A (001)-oriented surface of CoSn4 in I4_1/acd (17.3 Å thin film) was studied in LDA, where its work function equals 4.7 eV.